Simulation summary

We ran r2SCAN on CaFe2O4-type strontium yttrate (temperature: 700) and found that its lattice thermal conductivity along the c axis at 700 K (BTE, r2SCAN) is 1.52 W/(m K).